DFT results

Compound; System; Theory; Remark; Result
amorphous WO3 with 4.1 OH per nm² (a model of tungsten's native oxide); reaction butanal → butanal* (bound by its C and its O), 1.46 nm² cell, gas at 10 Pa; transition-state theory on optB88-vdW//r2SCAN+rVV10; "r2SCAN+rVV10 missed its lab check on sticking probabilities; a higher saddle may lie on the way; an unconfirmed saddle; from a constrained structure, not a true saddle; one patch of a glass that a learned potential made; the product can fall back, so it assumes a further step that takes 1 s; with estimated vibrations"; "log10 of the net rate per site in s⁻¹ at 150 °C, ignoring competing reactions -8.9; log10 of the net rate per site in s⁻¹ at 250 °C, ignoring competing reactions -9.8; log10 of the net rate per site in s⁻¹ at 350 °C, ignoring competing reactions -10.6; log10 of the net rate per site in s⁻¹ at 450 °C, ignoring competing reactions -11.2"
amorphous TiO₂ with 4.1 OH per 100 Å² of surface; "reaction O-H* + Hf(NMe2)4 → O-Hf(NMe2)3* + HNMe2 (Hf(NMe2)4 = tetrakis(dimethylamido)hafnium) at a full inhibitor layer of (dimethylamino)trimethylsilane (bound by SiMe3(NMe2) + H* → SiC3H9* + C2H7N; 3.4 per nm²), less one molecule per cell,, A = 1.46 nm², P = 10 Pa"; transition-state theory on HSE06-D3(BJ)//r2SCAN+rVV10; "not checked against measurements; one patch of a glass that a learned potential made; with estimated vibrations"; "log10 of the net rate per site in s⁻¹ at 150 °C, ignoring competing reactions 3.8; log10 of the net rate per site in s⁻¹ at 250 °C, ignoring competing reactions 2.0; log10 of the net rate per site in s⁻¹ at 350 °C, ignoring competing reactions 0.7"
Ru(0001), with a quarter layer of O in hcp hollows (2×2); "reaction RuCp2 → C10H9Ru* + H* (by C-H scission, on the surface's metal atoms; RuCp2 = bis(cyclopentadienyl)ruthenium), 1.01 nm² cell, gas at 10 Pa"; transition-state theory on r2SCAN+rVV10; "this method missed its lab check on sticking probabilities; assumes that the H is carried off"; "log10 of the net rate per site in s⁻¹ at 150 °C, ignoring competing reactions 4.2; log10 of the net rate per site in s⁻¹ at 250 °C, ignoring competing reactions 4.2; log10 of the net rate per site in s⁻¹ at 350 °C, ignoring competing reactions 4.1; log10 of the net rate per site in s⁻¹ at 450 °C, ignoring competing reactions 4.1"
methylated amorphous SiO₂ with 2.8 Si-CH₃/nm² and 1.4 OH/nm² (model of SiOCH); "reaction O-H* + Ru(EtCp)(NC4H4) → O-Ru(EtCp)* + pyrrole (Ru(EtCp)(NC4H4) = (ethylcyclopentadienyl)(pyrrolyl)ruthenium) at a full inhibitor layer of bis(dimethylamino)dimethylsilane (bound by SiMe2(NMe2)2 + H* → SiC4H12N* + C2H7N; 0.7 per nm²), A = 1.45 nm², P = 10 Pa"; transition-state theory on rev-vdW-DF2//r2SCAN+rVV10; "not checked against measurements; from a constrained structure, not a true saddle; one patch of a glass that a learned potential made; the slab may have a lower form; the true top may be higher; with estimated vibrations"; "log10 of the net rate per site in s⁻¹ at 150 °C, ignoring competing reactions -12.9; log10 of the net rate per site in s⁻¹ at 250 °C, ignoring competing reactions -9.8; log10 of the net rate per site in s⁻¹ at 350 °C, ignoring competing reactions -8.0"